First-principles data

[r2SCAN+rVV10] W2IrPt [Pmmm]: atomic volume = 14.9 Å3/atom
[DFT-HSE06] tetragonal TiTaMg2 [No. 123] (remark: doubtful; without LO-TO splitting): highest Γ-point phonon frequency = 264 cm⁻¹
[DFT-r2SCAN] orthorhombic ordered Hg0.25Mg0.75Te [No. 38], +2% uniaxial deformation along [001], cell otherwise fixed: softest optical mode frequency at q = 0 (negative if unstable) = 24.83 cm⁻¹
[HSE06+D3(BJ)] trigonal TiMo2S5Se [No. 156]: heat of formation = -1.13 eV atom⁻¹
[r2SCAN+rVV10] Al7NP6 [I-4m2]: theoretical band gap Eg = 1.78 eV
[r2SCAN+rVV10] rhombohedral Pb3Zn2Se5 [No. 160], +2% (0001) biaxial strain, out-of-plane dimension fixed (remark: without LO-TO splitting): highest Γ-point phonon frequency = 232 cm⁻¹
[DFT-HSE06] CoPt2Sn [P4/mmm], on the lattice of RhPt2Sn (remark: doubtful: the run may have ended in a false, metastable or unconverged electronic or spin state): softest optical mode frequency at q = 0 (negative if unstable) = 49.09 cm⁻¹
[DFT-HSE06] tetragonal ordered Cd0.5Mg0.5S [No. 123]: theoretical minimum direct band gap = 2.503 eV
[optB88-vdW] hexagonal rhenium ditelluride (ReTe2) [No. 194]: elastic stiffness c33 = 40.43 GPa, elastic stiffness c44 = 10.57 GPa, ν (Hill average) = 0.356
[DFT-HSE06] tetragonal beryllium monosulfide (BeS) [No. 136], +1% uniaxial deformation along [001], cell otherwise fixed: theoretical band gap Eg = 4.37 eV [measured: unstrained BeS (F-43m): band gap = 5.5 eV]
[DFT-PBEsol] cubic In2MnZnF6 [No. 225], biaxially strained by -1% in the (110) plane: maximum atom-resolved spin moment = 4.307 μB, strain energy per atom = 0.911 meV/atom, average in-plane stress (tensile positive) = -1.023 GPa
[PET-MAD-S 1.6 (machine-learned potential)] monoclinic Ba2PdPtH8 [No. 12]: Voigt–Reuss–Hill shear modulus = 12.56 GPa, polycrystalline Young's modulus (Hill) = 33.21 GPa, ν (Hill average) = 0.321, polycrystalline longitudinal sound velocity = 2.886 km/s, aggregate shear-wave velocity VS = 1.481 km/s, θD from the mean sound velocity = 204.3 K